First-principles data

Task: estimate the HSE06 on r2SCAN geometries result for an In atom (bonded to 5 O; 2.69 Å from the defect) (the higher in coupling of 2 such) at interstitial H (charge +1; as a hydroxyl; nearest metals Zn at 2.4 Å, Zn at 2.5 Å, In at 2.6 Å, In at 2.7 Å and In at 2.7 Å) in amorphous oxide of In and Zn in the atomic ratio 1:3 (remark: such values missed their lab check, which had only other elements; a learned potential made the glass).
Answer: quadrupole coupling C_Q of ¹¹⁵In 194 MHz

Q: What does LAK on r2SCAN geometries give for an O atom (bonded to 3 In; 2.59 Å from the defect) at an O vacancy with one H 4.1 Å away (charge -1; as H on metal; the missing O was bonded to 1 In and 2 Ga; the metals nearest to the vacant site are In at 1.6 Å, In at 1.6 Å, In at 2.9 Å, In at 3.2 Å and Ga at 3.5 Å) in amorphous oxide of In and Ga in the atomic ratio 2:1 (remark: such values missed their lab check; a learned potential made the glass; metals trap two of the electrons, and in HSE06 such forms are almost never as stable as charge +1)?
A: The quadrupole coupling C_Q of ¹⁷O is 5.69 MHz.

Q: What does r2SCAN+rVV10 give for the reaction Sr-O + HF → Sr-F + H-O of one molecule with one Sr-O bond in a-SrTiO3 (a single representative Sr–O bond, 2.59 Å, whose attacked Sr has 7 O nearest neighbours and whose leaving O has 1 Ti and 3 Sr at angles of 106°, 110° and 118° to it, after the reaction step) (remark: a learned potential made the glass; other bonds change too; the molecule falls apart with no barrier; the attacked bond doesn't fully break)?
A: The Bader charge of the attacked Sr is 1.63 e, the Bader charge of the leaving O is -1.38 e, the Bader charge of the molecule's F is -0.85 e and the Bader charge of the transferred H is 0.62 e.

Q: What does HSE06-D3(BJ)//r2SCAN+rVV10 with a CCSD(T) cluster correction give for the reaction SbH3(g) → SbH2* + H* (dissociative adsorption) at the two atoms of the upper terrace's last dimer (bare Si and bare Si) on otherwise hydrogen-terminated Si(001) 2x1 surface with rebonded SB-type steps (cell cross-section 4.73 nm² parallel to the surface) (remark: r2SCAN+rVV10 missed its lab check on barriers; a barrierless path may exist; a lower path may exist)?
A: The activation barrier (from the adsorbed state) is 0.16 eV, the transition-state energy (relative to the separated reactants) is -0.07 eV, the reverse barrier is 2.55 eV and the overall barrier (largest rise from any state to a later one) is 0.16 eV.

Q: What does r2SCAN-D4//ωB97X-D3(BJ) give for the gas-phase protolysis Ni(tmeda)Cl2 + H2O2 → Ni(tmeda)(OOH)Cl + HCl (tmeda: tetramethylethylenediamine) (remark: the same calculation in ωB97M-V missed its lab check on transition metals' reaction enthalpies)?
A: The reaction enthalpy at 298 K is 62.8 kJ/mol.

Task: estimate the r2SCAN ΔSCF on r2SCAN+rVV10 geometries result for a C atom (bonded to 3 H and N; one of 6 alike) of intact adsorbed SiH(NMe2)3 on fluorinated monoclinic HfO2(-111) with a surface F density of 18.3 × 10¹⁴ cm⁻² (surface concentration Γ = 0.76 nm⁻²) (remark: not checked against measurements; the surface is metastable, as it has a lower form; a bond of the surface opens).
Answer: core-level C 1s binding-energy shift (relative to C bonded to 3 H and N in gaseous SiH(NMe2)3) 1.95 eV, initial-state part of the C 1s shift (relative to C bonded to 3 H and N in gaseous SiH(NMe2)3) 2.88 eV and final-state (screening) part of the C 1s shift (relative to C bonded to 3 H and N in gaseous SiH(NMe2)3) -0.93 eV

Task: estimate the transition-state theory with Eckart tunneling on r2SCAN-D4//ωB97X-D3(BJ) result for the ligand-exchange pathway from Mo(CH3)3Cl2 + Al(CH3)3 to Mo(CH3)4Cl + Al(CH3)2Cl in the gas phase (remark: not checked against measurements; a lower saddle may exist; overstated, as the saddle lies below the reactants).
Answer: log10 of the rate constant in cm³ molecule⁻¹ s⁻¹ (100 °C, high-pressure limit) -14.7, log10 of the rate constant in cm³ molecule⁻¹ s⁻¹ (200 °C, high-pressure limit) -14.8, log10 of the rate constant in cm³ molecule⁻¹ s⁻¹ (300 °C, high-pressure limit) -14.7 and log10 of the rate constant in cm³ molecule⁻¹ s⁻¹ (400 °C, high-pressure limit) -14.7

Q: What does r2SCAN on HSE06 geometries give for chromium at the aluminum position in sapphire (Al2O3) (charge -2, spin 5/2, about C3 symmetry, nucleus: O with 4 Al at 1.84 to 1.99 Å, 3.14 Å from the atom with the most spin, mean of 3 alike)?
A: The quadrupole coupling eQVzz/h of ¹⁷O is 2.10 MHz and the net spin on the atom (in its Voronoi cell) is 0.013 electrons.

Task: estimate the HSE06 on r2SCAN geometries result for a Ga atom (bonded to 5 O; 2.36 Å from the defect) at an O vacancy holding one H (charge +1; as H on metal; the missing O was bonded to 3 Ga; nearest metals Ga at 1.9 Å, Ga at 2.1 Å, Ga at 2.4 Å, Ga at 3.4 Å and Ga at 3.6 Å) in amorphous oxide of In and Ga in the atomic ratio 1:5 (remark: such values missed their lab check; a learned potential made the glass; includes a lasting rearrangement of the glass).
Answer: quadrupole coupling C_Q of ⁷¹Ga 33.5 MHz

Task: estimate the r2SCAN+rVV10 result for monolayer AgGaP2S6 in the CuInP2S6 structure (PE phase, fixed FE cell) (remark: not checked against measurements; it has no polar well).
Answer: energy relative to the polar form 0.0 meV per 10-atom cell

Task: estimate the HSE06 on r2SCAN geometries result for an O atom (neighbours Zn at 1.98 Å (which has 5 O), Zn at 2.03 Å (3 O), Ga at 2.05 Å (5 O), In at 2.09 Å (4 O); 2.38 Å from the defect) at an O vacancy with one H 4.7 Å away (charge 0; as H on metal; the missing O was bonded to 1 In and 2 Zn; the metals nearest to the vacant site are In at 1.6 Å, Zn at 2.2 Å, Zn at 2.4 Å, Zn at 3.1 Å and Ga at 3.4 Å) in amorphous 1:1:2 indium-gallium-zinc oxide (remark: not checked against measurements; a learned potential made the glass; it may ionize in a larger cell; this form is never the stable one in HSE06).
Answer: isotropic ¹⁷O hyperfine coupling -48.6 MHz, principal ¹⁷O hyperfine value (smallest in size) -32.5 MHz, principal ¹⁷O hyperfine value (middle in size) -32.7 MHz and principal ¹⁷O hyperfine value (largest in size) -80.4 MHz

Q: What does PBEsol ΔSCF on r2SCAN+rVV10 geometries give for a C atom (in C3H9Si; bonded to 3 H and Si; one of 3 alike) of reacted SiHMe3 (split into C3H9Si (on O) and H (on La)) on hexagonal La2O3 with a bare (0001) surface (surface concentration Γ = 0.83 nm⁻²) (remark: its lab check passed, but had no case like this; other products may be lower; a little less sure, as it converged slowly)?
A: The core-level C 1s binding energy (from the vacuum level of the adsorbate-free surface, calibrated to one measured line) is 288.91 eV.

Task: estimate the transition-state theory on RPBE with r2SCAN+rVV10's prefactor result for a single Co adatom on Ru(0001) under 1.5% of biaxial compression (remark: not checked against measurements).
Answer: rate per path of hopping in the easiest direction (25 °C) 3.9e+08 s⁻¹, rate per path of hopping in the easiest direction (100 °C) 2.3e+09 s⁻¹, rate per path of hopping in the easiest direction (250 °C) 1.7e+10 s⁻¹ and rate per path of hopping in the easiest direction (400 °C) 5.2e+10 s⁻¹

Task: estimate the RPBE ΔSCF on r2SCAN+rVV10 geometries result for a C atom (bonded to 2 H and O, and to Ti of the surface) of intact adsorbed HCHO on bare TiN(100) (coverage 0.86 per nm²) (remark: not checked against measurements).
Answer: core-level C 1s binding-energy shift (relative to C bonded to 2 H and O in gaseous HCHO, after adding the adsorbate-free surface's work function) -7.49 eV

Task: estimate the RPBE result for one Ru adatom on 0.25 ML Cl/Cu(111) (remark: not checked against measurements; the search for paths was incomplete; the adatom is metastable, as it's lower once it enters or rearranges the surface; the added element's arrangement is assumed).
Answer: hopping diffusion barrier in the easiest direction 0.407 eV

Task: estimate the DFT-HSE06 result for chlorine at the oxygen position complexed with gallium at the zirconium position in monoclinic ZrO2 (space group P21/c, #14) (charge +1, spin 1/2, on the O site with 3 Zr at a mean 2.09 Å, about C1 symmetry, nucleus: O with 3 Zr at 2.10 to 2.18 Å and 1 O at 2.26 Å, 2.26 Å from the atom with the most spin) (remark: this charge is never the stable one).
Answer: principal ¹⁷O hyperfine value (smallest in size) -0.55 MHz, principal ¹⁷O hyperfine value (middle in size) -1.51 MHz, principal ¹⁷O hyperfine value (largest in size) -152 MHz and core-polarization part of the isotropic ¹⁷O hyperfine coupling 43.3 MHz

Q: What does r2SCAN+rVV10 give for the etch step (*NH)2(*O)SiF + HF(g) + H2O(g) → (*NH)2SiF2 + *OH + H2O(g) (HF breaking the Si-O back bond, with H2O as the proton's relay; NH in place of two of the site's O neighbours) on α-cristobalite SiO2 cut along the (101) plane and hydroxylated to 4.9 Q³ Si–OH groups per nm² (computational cell spanning 1.63 nm² in the surface plane)?
A: The zero-point correction to the activation barrier (from the adsorbed state) is 0.00 eV, the zero-point correction to the transition-state energy (relative to the separated reactants) is 0.19 eV, the zero-point correction to the co-adsorption energy of both molecules before reaction is 0.18 eV and the zero-point correction to the reaction energy (from the separated reactants to the separated products) is 0.09 eV.

Task: estimate the DFT (LDA) result for the bilayer of MoSSe (S-Mo-Se from the bottom) over MoSSe (Se-Mo-S from the bottom) along the sliding path from AbA BcB to AbA CaC (-2% in-plane biaxial strain, sites labeled bottom to top, uppercase for anions and lowercase for cations) (remark: not checked against measurements; the LDA lacks long-range dispersion).
Answer: interlayer binding energy 13.05 meV/Å²

Q: What does PBEsol ΔSCF on r2SCAN+rVV10 geometries give for a C atom (in C4F3; bonded to F and C, and to N of the surface) of reacted hexafluorobutadiene (split into 3 × F (on Al) and C4F3 (on Al and N)) on bare AlN (10-10) substrate (surface concentration Γ = 1.08 nm⁻²) (remark: its lab check passed, but had no case like this; other products may be lower; less sure, as electrons probably drifted into a level that the hole pulls down)?
A: The core-level C 1s binding energy (from the vacuum level of the adsorbate-free surface, calibrated to one measured line) is 293.18 eV.

Q: What does harmonic transition-state theory on RPBE//rev-vdW-DF2 give for the reaction Rh(hfac)(CO)2* → Rh(CO)2* + hfac* on Rh(111) precovered with 2.5 I per nm² (1.57 nm² cell, hfac: hexafluoroacetylacetonate) (remark: the barrier may be too high, as the path starts above the reactants' lowest state)?
A: The log10 of the reaction probability per collision from the gas (300 °C, if the layer doesn't block it) is -13.8.

Q: What does DFT-r2SCAN give for InP (space group F-43m) doped with B to 1.2×10²¹ cm⁻³ (6.25% substitution of In) (periodically repeated neutral impurities, r2SCAN+rVV10 lattice of the pure host) (remark: not checked against measurements)?
A: The mean linear lattice strain if the cell were freed is -1.422 %, the linear lattice strain per dopant density is -11.60 Å³ and the computed change in the band gap from the dopants' lattice strain alone is 0.249 eV.

Q: What does G0W0@ωB97X-D3(BJ)//ωB97X-D3(BJ) give for gaseous CClI2 (name: chlorodiiodomethyl radical) (remark: not checked against measurements)?
A: The binding energy of occupied level 1 (counted from the highest, with levels of like energy grouped) is 8.0 eV, the binding energy of occupied level 2 (counted from the highest, with levels of like energy grouped) is 9.8 eV, the binding energy of occupied level 3 (counted from the highest, with levels of like energy grouped) is 10.0 eV, the binding energy of occupied level 4 (counted from the highest, with levels of like energy grouped) is 10.3 eV, the binding energy of occupied level 5 (counted from the highest, with levels of like energy grouped) is 10.7 eV and the binding energy of occupied level 6 (counted from the highest, with levels of like energy grouped) is 11.5 eV.

Q: What does HSE06+D3(BJ)//r2SCAN+rVV10 give for In2 adsorbed on single-layer 1T-SnS2 (lowest-energy geometry found, no chemical reaction with the support) (remark: the same calculation in r2SCAN+rVV10 missed its lab check; the program warned about an electronic state)?
A: The binding energy per atom against isolated adatoms (positive if bound) is -0.12 eV, the energy to detach one atom as an isolated adatom is -0.24 eV and the binding energy per atom against free atoms (positive if bound) is 2.22 eV.

Q: What does DD-PBE0 give for N_O in amorphous Ga-Zn oxide (Ga:Zn = 1:2) (E_F at CBM, vs. ½N2 and ½O2, original O-site coordination: 1 Ga (1.85 Å) + 3 Zn (2.01, 2.01, 2.10 Å)) (remark: a learned potential made the glass; not checked against measurements, and a related check on crystals missed; a single hole may be bound too weakly; one site in one model; may include the glass's own relaxation)?
A: The formation energy (charge 0) is 4.94 eV.